- Cu(111) on LaAlO3(11−20) (rhombohedral perovskite structure): r2SCAN+rVV10 interfacial spacing d 2.00 Å
- film of cubic ZrIr3 (111) on tetragonal Sr3SiO5 (110): r2SCAN+rVV10 with HSE06 band edges (remark: this method failed a lab check: a barrier's change between two metals on one substrate) n-type SBH 3.61 eV, p-type SBH 2.00 eV
- cubic GeTe (100)/tetragonal PrOBr (001) interface: r2SCAN+rVV10 work of separation 0.378 J m-2, closest atomic contact across the interface 3.21 Å, potential step due to the interface dipole 0.0434 eV
- face-centered cubic Ag (100)/orthorhombic CaSc2O4 (001) interface: r2SCAN+rVV10 closest atomic contact across the interface 2.20 Å, potential step due to the interface dipole 0.845 eV
- orthorhombic NiSi (001)/hexagonal TiSe (10-10) interface: r2SCAN+rVV10 work of separation 1.64 J m-2, closest atomic contact across the interface 2.39 Å, work function of the film minus that of the substrate 0.626 eV
- cubic RhSi (100)/cubic TaN (100) interface: r2SCAN+rVV10 work of separation 2.35 J m-2, closest atomic contact across the interface 2.46 Å, work function of the film minus that of the substrate 1.45 eV
- film of monoclinic Lu2SiO5 (10-1) on zircon-type HfSiO4 (100): r2SCAN+rVV10 with HSE06 band edges hole barrier from the film into the substrate 0.672 eV, electron barrier from the substrate into the film -0.101 eV
- α-Al (100)/tetragonal BaWO4 (001) interface: r2SCAN+rVV10 (remark: this method failed a lab check: work of separation) work of separation 0.544 J m-2
- tetragonal BaTiO3 (100)/orthorhombic PdSe2 (001) interface: r2SCAN+rVV10 work of separation 0.720 J m-2, closest atomic contact across the interface 2.77 Å, potential step due to the interface dipole 0.244 eV
- film of face-centered cubic Ag (111) on tetragonal MnF2 (101): r2SCAN+rVV10 with HSE06 band edges (remark: this method failed a lab check: a barrier's change between two metals on one substrate) n-type SBH 2.22 eV, p-type SBH 2.60 eV
- MgZn4Se5 (space group I-4, No. 82), (312) surface plane: r2SCAN meta-GGA surface energy 0.45 J m-2
- NiAl (110)–baddeleyite-structured HfO2 (−111) interface: r2SCAN+rVV10 (remark: this method failed a lab check: a work of adhesion's change between two substrates) work of separation 1.02 J m-2, min(W_sep, 2γ_metal) 1.02 J m-2, wetting angle θ 119 deg
- Cmcm Nb2B3(111) on Fm-3m BaF2(111), fit 2: r2SCAN+rVV10 with HSE06 band edges (remark: this method failed a lab check: a barrier's change between two metals on one substrate) n-type SBH 2.34 eV, p-type SBH 6.50 eV
- I4/mmm Sm2O2Te(103) on Fd-3m Ge(110): r2SCAN+rVV10 with HSE06 band edges (remark: 4f levels left out) hole barrier from the film into the substrate -1.20 eV, electron barrier from the substrate into the film 0.156 eV
- Pnma SrRuO3(010) on Pnnm FeP2(101): r2SCAN+rVV10 (remark: this method failed a lab check: work of separation) work of separation 2.86 J m-2
- 1L-W0.5Mo0.5Te2/1L-ZrS2: r2SCAN+rVV10 with HSE06 band edges (remark: unreliable, as it has next to no gap; this method failed a lab check: barrier for holes) hole barrier from the bottom layer into the top layer -1.87 eV